{"formula": "Zn6S2Te3Se", "sg": "P1", "xc": "DFT (r2SCAN)", "remark": "without LO-TO splitting", "highest zone-center phonon [cm-1]": 300}
{"formula": "cubic hafnium(IV) nitride", "case": "-1.5% uniaxial strain along [110]", "xc": "HISS", "remark": "without LO-TO splitting", "highest zone-center phonon [cm-1]": 740}
{"formula": "TiAlSi", "sg": "P-62m", "xc": "PET-OMAD-S (machine-learned potential)", "remark": "without LO-TO splitting", "highest zone-center phonon [cm-1]": 447}
{"formula": "Ag1 Na1 Te1", "sg": "P4/nmm", "xc": "BEEF-vdW", "remark": "without LO-TO splitting", "highest zone-center phonon [cm-1]": 165}
{"formula": "silver metaborate", "sg": "C2/m", "xc": "MACE-MPA-0 (machine-learned potential)", "remark": "without LO-TO splitting", "highest zone-center phonon [cm-1]": 1063}
{"formula": "Li2 N2 Ti1", "sg": "P-3m1", "xc": "LDA+U", "remark": "without LO-TO splitting", "highest zone-center phonon [cm-1]": 700}
{"formula": "ordered Sn0.5Ge0.5", "sg": "Pmna", "case": "+2% uniaxial strain along [010]", "xc": "HSEsol", "remark": "without LO-TO splitting", "highest zone-center phonon [cm-1]": 275}
{"formula": "Cu3 Nb1 Ti4", "sg": "P4/mmm", "xc": "MACE-MPA-0 (machine-learned potential)", "remark": "without LO-TO splitting", "highest zone-center phonon [cm-1]": 218}
{"formula": "L10 AuCu", "sg": "P4/mmm", "case": "-0.8% uniaxial strain along [001]", "xc": "EAM (force field)", "remark": "without LO-TO splitting", "highest zone-center phonon [cm-1]": 198}
{"formula": "La1 Lu1 S2", "sg": "P4/mmm", "xc": "SOGGA11", "remark": "without LO-TO splitting", "highest zone-center phonon [cm-1]": 372}
{"formula": "Ag1 In4 Ni1", "sg": "P4/mmm", "xc": "BEEF-vdW", "remark": "without LO-TO splitting", "highest zone-center phonon [cm-1]": 160}
{"formula": "Cu2 Hf1 P2", "sg": "P-3m1", "case": "at 4 GPa", "xc": "DFT (r2SCAN)", "remark": "without LO-TO splitting", "highest zone-center phonon [cm-1]": 374}